1. a free-standing (-111) film of 6 cation layers cut from monoclinic (P21/c) ZrO2, 2×1 cell, bare, doped with 2 La for Zr and 1 O vacancy per 89 Å² cell, dopants in the second cation layer: LDA on r2SCAN+rVV10 geometries (remark: the same calculation in r2SCAN+rVV10 missed its lab check) segregation energy relative to the film center (negative if favorable) -0.257 eV per La